Calculated properties

- amorphous InGaO_x (In/Ga = 3/1), O atom (bonded to 1 In and 2 Ga; 2.84 Å from the defect) at an O vacancy with one H 3.6 Å away (charge -1; as H on metal; the missing O was bonded to 3 In and 1 Ga; the metals nearest to the vacant site are Ga at 1.3 Å, In at 1.7 Å, In at 2.6 Å, In at 2.6 Å and In at 3.7 Å): r2SCAN (remark: not checked against measurements; a learned potential made the glass; metals trap two of the electrons, and in HSE06 such forms are almost never as stable as charge +1; without the cell's charged background, about 0.2 eV higher per unit of positive charge; with the core hole its sign may differ) initial-state contribution to the O 1s binding energy shift from the average over O atoms in the defect-free film 0.28 eV, initial-state O 1s core-level binding energy shift relative to the same atom in the defect-free structure -0.06 eV
- α-aluminum oxide, C on the Al site (C_{Al}), overall spin moment 2 μB when the defect charge is +3, 1 μB when it is +2: HSE06 + one-dimensional multiphonon theory (remark: the repulsion is overstated; such values missed their lab check badly, and real capture can be far faster) σp (direct multiphonon, 300 K, q = +2) 3.3e-23 cm², σp (direct multiphonon, 450 K, q = +2) 6.7e-22 cm², direct multiphonon rate coefficient for hole capture at T = 300 K into the defect with initial charge q = +2 2.7e-16 cm³/s, activation energy of the hole capture cross section near 300 K for charge state +2 0.20 eV
- the reaction Al(CH3)(Cp)* → Al(Cp)* + CH3* on Al/Cu-terminated θ-CuAl2(101): RPBE//rev-vdW-DF2 Ea from the adsorbed reactant 0.50 eV
- pristine (001) facet of C54-type TiSi2, surface Ti atom (bonded to 8 Si, and to N of the adsorbate; 0.2 Å above the adsorbate-free surface's top heavy atom; one of 2 alike) beside intact adsorbed Hf(NEtMe)4, surface coverage 0.64 nm⁻²: PBEsol ΔSCF on r²SCAN+rVV10 geometries (remark: its lab check passed, but had no case like this; the thin slab distorts; the surface is metastable, as it has a lower form) binding energy offset of the titanium 2p3/2 photoemission peak from the substrate's own peak 0.77 eV
- Al diffusion along the symmetrical [1-10] tilt boundary (Σ = 3, (111) boundary plane) in face-centred cubic Ir: PBEsol (remark: the same calculation in r2SCAN missed its lab check) energy change on segregation from the lowest-energy site in bulk Ir (negative if energetically favourable) -0.16 eV
- aqueous scission of the Si-Si bond in SiH2-Si by water, assisted by NH3, on the edge of a 10-atom silicon cage terminated with H, a cluster model of Si (100), 3 extra explicit H2O, [etchant] = 1 M, direct route, no adduct: ωB97M-V/SMD//B3LYP-D4 (remark: this method missed its lab check) relative Gibbs energy of the pre-reactive complex (25 °C, separated reactants as zero) 27.7 kJ/mol, free energy of the first transition state (Si–O bond formation, Si–Si bond breaking and hydrogen transfer) with respect to the isolated reactants at 25 °C 74.1 kJ/mol, intermediate free energy referenced to the free reactants (bond broken, entering group bonded to the centre, 25 °C) 55.7 kJ/mol, relative free energy of the second transition structure (H transfer) at 25 °C, with the sum of the isolated reactants set to zero 70.0 kJ/mol, Gibbs energy ΔG of the post-reactive complex relative to the reactants at infinite separation (25 °C) -22.7 kJ/mol
- bixbyite indium(III) oxide, defect pair of Mo on the In site and Al on the In site (Mo_{In}–Al_{In}), most favourable atomic arrangement for each defect charge: DD-r²SCAN (remark: the supercell may bias an open shell's anisotropy; not checked against measurements) algebraically smallest eigenvalue of Pij, the elastic dipole tensor, in the +1 charge state with EF at the valence-band edge (positive if the crystal expands) -19.2 eV, second-largest principal value of the elastic dipole tensor Pij at q = +1 with the Fermi level at the valence band edge (positive sign for expansion) -16.8 eV, largest eigenvalue of the defect force-dipole tensor at charge +1, with the Fermi level at the valence band edge (positive when the defect expands the lattice) -15.6 eV
- unsupported 6-cation-layer ZrO2 (100) slab cleaved from the centrosymmetric orthorhombic Pbcn phase, lattice allowed to relax in the film plane, areas evaluated as cut, nothing adsorbed, axes of the 5.0 × 5.6 × 5.2 Å cell: r²SCAN+rVV10 (remark: not checked against measurements; the Pbcn crystal isn't quite a minimum; the film left that phase as it relaxed, and what it became depends on the search) lower principal in-plane strain relative to the bulk lattice, positive if tensile -5.26 %, major principal in-plane strain referenced to the bulk lattice, tension positive 0.48 %, energy gained by relaxing the in-plane lattice 88.1 meV per cation
- magnesium-doped HfO2 in the polar Pca2_1 phase, Mg on 3.12% of cation sites with compensating V_O on 1.56% of O sites, (001) layer under equibiaxial strain of +2%, one Hf31MgO63 special quasi-random cell, domain-wall-free switching with interchange of spacer and polar sublayers: r²SCAN+rVV10 (remark: this method missed its lab check; the path passes a structure below both polar states; real films switch at far lower fields) theoretical intrinsic coercivity from the steepest slope of the polarization-reversal path, forward 35.1 MV/cm, theoretical intrinsic coercivity from the steepest slope of the polarization-reversal path, backward 25.0 MV/cm
- RhAl in Pm-3m, free-standing 5.05 nm thick (110) film, 24 atomic layers, 300 K, current along [1-10]: r2SCAN (remark: not checked against measurements) ballistic conductance per unit width at E − EF = -0.2 eV 22.2 G₀/nm, ballistic conductance per unit width at E − EF = -0.1 eV 22.9 G₀/nm, ballistic conductance per unit width at E − EF = +0.1 eV 25.9 G₀/nm, ballistic conductance per unit width at E − EF = +0.2 eV 29.8 G₀/nm
- amorphous In-Ga-Zn oxide (In:Ga:Zn = 1:1:2), O atom (bonded to 4 Zn; 3.94 Å from the defect) at an O vacancy holding two H (charge +2; as one H on metal and a hydroxyl; the missing O was bonded to 2 In and 2 Zn; nearest metals Zn at 1.9 Å, In at 2.2 Å, In at 2.5 Å, Zn at 2.6 Å and Ga at 3.3 Å): r2SCAN (remark: such values missed their lab check; a learned potential made the glass; the sign means little, as η is near 1) ¹⁷O C_Q -2.02 MHz, EFG tensor asymmetry 0.97
- amorphous Si2N2O with NH2 (1.7 nm⁻²), OH (3.4 nm⁻²) and NH (3.4 nm⁻²), after adsorption of HCl at 6.8 nm⁻², reaction HCl(g) → HCl(surface, split or whole), 1.18 nm^2 surface supercell: RPBE//r²SCAN+rVV10 (remark: not checked against measurements; a rebuilt layer, which a real surface needn't reach; its edge-sharing tetrahedra may be unusually reactive; one patch of a glass that a learned potential made; the starting surface has a lower form) average reaction energy from zero to this coverage -0.65 eV, mean ΔE_rxn from 5.1 nm⁻² up to this coverage -0.27 eV
- solid Ni(C9H21Si2)2 (C9H21Si2 has SMILES C[Si](C)(C)C=C[CH-][Si](C)(C)C), molecular crystal in P21/c with Z = 4 in the primitive cell, ordered approximant of a disordered structure: rev-vdW-DF2 mean Ni–C bond distance 2.009 Å, intermolecular d_min(C···H) 2.70 Å, shortest intermolecular H···H distance 2.18 Å, shortest intermolecular C···C distance 3.48 Å
- AlN (aluminum nitride), defect pair of Ga on the Al site and Ca on the Al site (Ga_{Al}–Ca_{Al}), charge 0, spin 1/2, about C1 symmetry, nucleus: Al with 4 N at 1.87 to 1.90 Å, 4.51 Å from the atom with the most spin: PBEsol on HSE06 geometries (remark: rough, as it's sensitive to the k-mesh; the isotropic part lacks core polarization) isotropic component of the aluminum-27 hyperfine interaction 0.81 MHz, axial part b of the aluminum-27 hyperfine interaction (A∥ = A_iso + 2b) 1.80 MHz
- bare Cu(111), band of the S-C stretch of CH2 bonded to C and S (one mode per cell) at the reacting site after the step EtSH → SEt* + H* (EtSH dissociates at a bond to H), 0.9 nm² cell: PBEsol (remark: the product may have lower forms) mean length of the bonds involved in the stretch 1.851 Å
- amorphous oxide with a metal composition of In:Ga:Zn = 3:2:1, Zn atom (bonded to 4 O; 2.45 Å from the defect) at interstitial H (charge -1; as a hydroxyl; nearest metals In at 2.4 Å, Zn at 2.4 Å, In at 2.5 Å, Ga at 2.6 Å and In at 3.1 Å): r2SCAN (remark: not checked against measurements; a learned potential made the glass; metals trap two of the electrons, and in HSE06 such forms are almost never as stable as charge +1; without the cell's charged background, about 0.2 eV higher per unit of positive charge; with the core hole its sign may differ) initial-state contribution to the Zn 1s binding energy shift from the average over Zn atoms in the defect-free film 0.17 eV, initial-state Zn 1s core-level binding energy shift relative to the same atom in the defect-free structure 0.49 eV